DFT results

Calculations on GaInBP3 [Cm, No. 8] with AFQMC yield a cohesive energy of 3.958 eV/atom.
With AFQMC, we obtain for Ca2BeO3 [Imm2, No. 44] a cohesive energy of 5.386 eV/atom.
With AFQMC, we obtain for BaKP [F-43m, No. 216] a cohesive energy of 2.905 eV/atom.
With AFQMC, we obtain for GaKH4 [F-43m, No. 216] a cohesive energy of 2.421 eV/atom.
Calculations on CaO2 [Cmcm, No. 63] with AFQMC yield a cohesive energy of 4.527 eV/atom.
In the lab, Al2S3 (P61) shows a cohesive energy of 4.59 eV per atom (heats of formation). With AFQMC, we obtain for Al2S3 [Cm, No. 8] a cohesive energy of 4.530 eV/atom.
In the lab, B2O3 (phase not stated) shows a cohesive energy of 6.467 eV per atom (heats of formation). Calculations on beta-B2O3 [Cmc21] with AFQMC yield a cohesive energy of 6.646 eV/atom.
In the lab, MgO (Fm-3m) shows a cohesive energy of 1000 kJ/mol, or 5.182 eV per atom (not a direct heat of vaporisation). With AFQMC, we obtain for zinc blende MgO a cohesive energy of 5.026 eV/atom.
Calculations on ZnBa2H6 [P-3m1, No. 164] with AFQMC yield a cohesive energy of 2.563 eV/atom.
Calculations on SnSeS [P2/m, No. 10] with AFQMC yield a cohesive energy of 3.450 eV/atom.
With AFQMC, we obtain for AlAgS2 [P-4m2, No. 115] a cohesive energy of 4.018 eV/atom.
With AFQMC, we obtain for AlInAsSb [P3m1, No. 156] a cohesive energy of 3.318 eV/atom.
Calculations on RbIBr2 [R-3m, No. 166] with AFQMC yield a cohesive energy of 2.288 eV/atom.
With AFQMC, we obtain for PbClI [P3m1, No. 156] a cohesive energy of 3.000 eV/atom.
Calculations on Al4AsP3 [Pmm2, No. 25] with AFQMC yield a cohesive energy of 4.212 eV/atom.
Calculations on TlKS [P3m1, No. 156] with AFQMC yield a cohesive energy of 2.882 eV/atom.